Simulation summary

Task: estimate the PBEsol ΔSCF on r2SCAN+rVV10 geometries result for a surface Ni atom (bonded to H and 4 Si, and to Si of the adsorbate; 0.2 Å above the adsorbate-free surface's top heavy atom) beside intact adsorbed SiH3(NEt2) on pristine (010) facet of Pnma NiSi (smallest lattice constant b) (surface concentration Γ = 0.89 nm⁻²) (remark: its lab check passed, but had no case like this; the thin slab distorts; the surface is metastable, as it has a lower form; its calibration, in a metal, may not carry over).
Answer: BE(Ni 2p3/2) relative to the Fermi edge with single-line experimental calibration 853.68 eV